Calculated properties

the β-Ge₃N₄(0001) surface in #176 (7.7 Å film) was studied in HSE06@PBE, where its IP equals 6.8 eV.

A sheet of α-PbO in P4/nmm (3 layers) was studied in rev-vdW-DF2, where its IP equals 4.4 eV.

the PbGeSSe(100) surface in #31 (4.0 Å film) was studied in revPBE, where its IP equals 4.6 eV.

Within PBEsol, the CdZnSe₂(010) surface in #26 (21.6 Å film) is found to have an IP of 5.6 eV.

Within optB86b-vdW, a sheet of AsPTe3 in C2/m (3 layers) is found to have an IP of 4.6 eV.

Within rev-vdW-DF2, a 2D sheet of In₃Se₂S in #8 (1 layer) is found to have an IP of 6.2 eV.

Within r2SCAN, the BSbO₄(110) surface in #141 (4.4 Å film) is found to have an IP of 8.4 eV.

Within LDA, the ε-In₂S₃(0001) surface (11.7 Å film) is found to have an IP of 6.9 eV.

Within PBEsol, the Ga₂AlP₂As(11-20) surface in #156 (9.8 Å film) is found to have an IP of 5.3 eV.

Within PBE+D4, the In₃Al₂NAs₄(010) surface in #160 (8.1 Å film) is found to have an IP of 5.2 eV.

The (010) surface of GaAlAs2 in Cm (10.0 Å film) was studied in PBEsol, where its IP equals 5.3 eV.

Within PBEsol, the MgZnO₂(11-20) surface in #160 (9.7 Å film) is found to have an IP of 5.6 eV.

the Al₂Se₃(010) surface in #9 (10.0 Å film) was studied in PBEsol, where its IP equals 5.9 eV.

Within PBEsol, the CdSiCTe(11-20) surface in #160 (7.8 Å film) is found to have an IP of 5.1 eV.

Within PBEsol, the Hg₂STe(11-20) surface in #160 (8.8 Å film) is found to have an IP of 5.2 eV.

the Sc₄InN₅(100) surface in #87 (14.4 Å film) was studied in PBE, where its IP equals 3.9 eV.

Experiment gives CdTe (F-43m) an ionisation energy of 5.9 eV (photoemission threshold). Within PBEsol, the wurtzite CdTe(10-10) surface (11.9 Å film) is found to have an IP of 5.3 eV.

the ScGaO₃(100) surface in #12 (6.3 Å film) was studied in PBEsol, where its IP equals 6.7 eV.

the SnGeO₄(010) surface in #65 (9.8 Å film) was studied in HSE06@PBE, where its IP equals 8.5 eV.

The (101) surface of KInTe2 in I4/mcm (8.5 Å film) was studied in PBE, where its IP equals 4.8 eV.

the AlNbO₄(010) surface in #60 (16.9 Å film) was studied in PBEsol, where its IP equals 6.8 eV.

The (11-20) surface of TiSiC2 in P3m1 (8.0 Å film) was studied in PBE, where its IP equals 4.1 eV.

A sheet of MgSn2Ge3O6 was studied in r2SCAN (remark: doubtful), where its IP equals 5.6 eV.

the Na3As-type Na₃P(0001) surface (13.2 Å film) was studied in LDA, where its IP equals 2.4 eV.

Within PBEsol, the Ag₃SnP₇(010) surface in #11 (11.0 Å film) is found to have an IP of 5.1 eV.

the anti-K2NiF4-type Ca₄P₂O(100) surface (4.5 Å film) was studied in PBE+D3(BJ), where its IP equals 3.1 eV.

The (11-20) surface of B2NP in R3m (8.6 Å film) was studied in SCAN, where its IP equals 4.9 eV.

In experiments on SnO (P4/nmm), the ionisation energy is 4.65 eV (film, p-type, measured in air, photoelectron spectroscopy in air). A 2D sheet of SnO in #31 (2 layers) was studied in optB86b-vdW, where its IP equals 5.3 eV.

the ScInO₃(0001) surface in #148 (19.4 Å film) was studied in PBE, where its IP equals 6.1 eV.

Within PBEsol, the vacancy-ordered double perovskite Cs₂ZrI₆(111) surface (13.3 Å film) is found to have an IP of 5.6 eV.

Within r2SCAN, the SiSn(0001) surface in #187 (7.0 Å film, hydrogen-capped) is found to have an IP of 4.6 eV.

the K₂S₃(100) surface in #36 (11.0 Å film) was studied in PBE, where its IP equals 4.7 eV.